Crystal  Space group  System  Functional  Remark  Result
bismuth bromide  R-3, rhombohedral  -  r²SCAN+D3(BJ)  -  bulk modulus 11 GPa
UCuAs2  P4/nmm, tetragonal  (100) surface, 3.9 Å slab  HSE06 hybrid DFT  doubtful  work function 5.26 eV
ordered AlAs0.875Sb0.125  Cm, monoclinic  neutral Al vacancy (VAl) (site 5 of 8), 32-site supercell  MS-B86bl  -  calculated widest gap near the Fermi level 1.237 eV; calculated gap between filled and empty levels 0.000 eV
RaMnSbF  P4/nmm, tetragonal  -  HSE06 hybrid DFT  not the ground state  net moment 1.24 μB/atom
Ti3W3Al2  R32, rhombohedral  (10-10) surface, 8.2 Å slab  optB88-vdW  -  density of states within about 0.2 eV of the Fermi level 0.979 states/eV per atom
RbCuTe3  C2/c, monoclinic  (001) surface, 15.4 Å slab  DFT-LDA  -  calculated band gap 0.00 eV
TiWMoAl  F-43m, cubic  neutral antisite Ti on the Al sublattice (TiAl), 32-atom host supercell, chemical potentials taken from the elemental phases  HSE06 hybrid DFT  doubtful: it includes the strain energy of another functional's geometry  defect formation energy -0.57 eV
NbV4Ru  Amm2, orthorhombic  -  OFR2  doubtful: it includes the strain energy of another functional's geometry  energy of formation -0.17 eV/atom
LaY2In  I-4m2  (100) surface, 7.1 Å film  DFT (PBEsol)  -  work function 3.19 eV
Ni9GeSb2  P4/mmm, tetragonal  -  DFT (PBEsol)  -  elastic constant C33 289.0 GPa; elastic constant C44 90.51 GPa; Poisson's ratio (Hill average) 0.322
trivanadium tetrasulfide  C2/m, monoclinic  -  r2SCAN meta-GGA  not the ground state  density of states within about 0.2 eV of the Fermi level 0.285 states/eV per atom; spin polarisation near the Fermi level 21.10 %; largest spin moment on one atom 1.816 μB
Ge3SSe5  P31m, trigonal  -  vdW-DF3-opt1  -  volume 21.8 Å³/atom
La4CoSb2  Cmmm, orthorhombic  -  HSE06 hybrid DFT  -  bulk modulus 48 GPa
RbNaPtF6  P312  neutral Ar interstitial, 27-atom cell, from the pure elements  PET-OMat-S (machine-learned potential)  -  defect formation energy 0.89 eV
CsTlCl2  R3m  Cd substituting for Tl, 14.3% Cd  HSE06 hybrid DFT  -  calculated widest gap near the Fermi level 2.265 eV; calculated gap between filled and empty levels 1.402 eV; net spin moment of the cell 1 μB; largest spin moment on one atom 0.413 μB
uranium oxysulfide  P4/nmm, tetragonal  -  OFR2  -  net moment 0.64 μB/atom
GdPd2In  Fm-3m, cubic  (110) surface, 4.8 Å slab  HSE06 hybrid DFT  -  calculated band gap 0.00 eV
Ca2ScRh7P3  I-4m2, tetragonal  substitutional Y on the Ca site (YCa), 1-in-4 replacement  r2SCAN meta-GGA  -  density of states within about 0.4 eV of the Fermi level 0.569 states/eV per atom
Zr2Ni2GeSb  I-42d, tetragonal  (110) surface, 8.4 Å slab  HISS  -  work function 4.18 eV
TiPd4Au3  C2/m  Cu substituting for Au (next to 4 Au and 8 Pd), 1 in 12  r2SCAN meta-GGA  -  density of states within about 0.4 eV of the Fermi level 0.489 states/eV per atom
Ti4InSbN2  P-6m2, hexagonal  neutral In vacancy (VIn), 32-site supercell  DFT (PBEsol)  -  density of states within about 0.4 eV of the Fermi level 0.628 states/eV per atom
MgSc3In2  -  slab model of the (110) surface, t ≈ 8 Å, outermost In atoms replaced with Al  DFT (PBEsol)  -  work function 3.85 eV
Fe5Ga3  Cmmm, orthorhombic  substitutional Ru on the Fe site (RuFe) (site 3 of 3), 1-in-20 replacement  DFT (PBEsol)  -  lattice constant a 7.024 Å; lattice constant b 7.419 Å; lattice constant c 3.673 Å; mean distance from the doped site to its 12 nearest neighbours 2.609 Å; change in volume per atom 1.001 %
RuRh3  P4/mmm  (110) surface, 7.5 Å film  DFT (PBEsol)  -  density of states within about 0.2 eV of the Fermi level 1.637 states/eV per atom